First-principles data

the tetragonal Ca5Au3(101) surface (I4/mcm) (a half layer of Ca termination above Ca and Au) was studied in r2SCAN, where its half the trace of the surface stress tensor (tensile positive) equals 0.7 N/m.
the orthorhombic Pd2B(100) surface (Pnnm) (a half layer of B termination above 2 Pd) was studied in r2SCAN, where its half the trace of the surface stress tensor (tensile positive) equals 1.3 N/m.
the orthorhombic Tb3MnB7(100) surface (Cmcm) (Tb3MnB7 termination above Tb3MnB7) was studied in r2SCAN, where its half the trace of the surface stress tensor (tensile positive) equals 2.6 N/m.
Within r2SCAN, the wurtz-kesterite Li2ZnSnSe4(010) surface (LiZnSe2 termination above LiSnSe2) is found to have a half the trace of the surface stress tensor (tensile positive) of 0.2 N/m.
The (010) surface of MnAsS (Pmn21) (ending in S over Mn) was studied in r2SCAN, where its half the trace of the surface stress tensor (tensile positive) equals 0.8 N/m.
Within r2SCAN, the tetragonal FeCoGa(110) surface (I4mm) (FeCoGa termination above FeCoGa) is found to have a half the trace of the surface stress tensor (tensile positive) of 3.2 N/m.
Within r2SCAN, the hexagonal LaPt2Zn3(0001) surface (P6/mmm) (a half layer of Zn termination above LaPt2) is found to have a half the trace of the surface stress tensor (tensile positive) of 1.4 N/m.
the triclinic NbSbF10(001) surface (P-1) (F termination above F) was studied in r2SCAN+rVV10, where its half the trace of the surface stress tensor (tensile positive) equals 0.1 N/m.
The (001) surface of SrAuIn (Pnma) (ending in Sr over Au) was studied in r2SCAN, where its half the trace of the surface stress tensor (tensile positive) equals 0.9 N/m.
Within r2SCAN, the orthorhombic Eu2Ge(101) surface (Pnma) (Ge termination above Eu) is found to have a half the trace of the surface stress tensor (tensile positive) of 0.4 N/m.
The (010) surface of SrAu2SnS4 (I222) (ending in AuS2 over SrSn) was studied in r2SCAN+rVV10, where its half the trace of the surface stress tensor (tensile positive) equals 1.5 N/m.
Within r2SCAN+rVV10, the (11-2) surface of La6Ge2Te3Se (C2/m) (ending in La6Ge2Te3Se over La6Ge2Te3Se) is found to have a half the trace of the surface stress tensor (tensile positive) of 0.8 N/m.